DFT results

TiMn in Pm-3m was studied in r²SCAN+DMFT at 600 K with a fixed double counting, paramagnetic, with an assumed rate for phonons (remark: with mostly assumed scattering), where its paramagnetic DMFT Seebeck coefficient at 600 K equals -9 uV/K.

Mn3CoSi4 in R3 (j: 1.6, double counting: fixed, bands: r2scan, kelvin: 600) was studied in r²SCAN+DMFT at 600 K with J = 1.6 eV and a fixed double counting, paramagnetic, with an assumed rate for phonons, where its paramagnetic DMFT Seebeck coefficient at 600 K equals 4 uV/K.

L12 FeNi3 in Pm-3m (double counting: fixed, bands: pbesol, kelvin: 600) was studied in PBEsol+DMFT at 600 K with a fixed double counting, paramagnetic, with an assumed rate for phonons (remark: sensitive to the assumed scattering), where its paramagnetic DMFT Seebeck coefficient at 600 K equals 33 uV/K.

Bi5Ru2O12 in C2/m (j: 0.9, double counting: following, bands: r2scan, kelvin: 600) was studied in r²SCAN+DMFT at 600 K with J = 0.9 eV, paramagnetic, with an assumed rate for phonons (remark: sensitive to the assumed scattering), where its paramagnetic DMFT Seebeck coefficient at 600 K equals -64.8 uV/K.

FeCo5Ga4 in R-3m (double counting: fixed, bands: r2scan, kelvin: 600) was studied in r²SCAN+DMFT at 600 K with a fixed double counting, paramagnetic, with an assumed rate for phonons (remark: sensitive to the assumed scattering), where its paramagnetic DMFT Seebeck coefficient at 600 K equals -32 uV/K.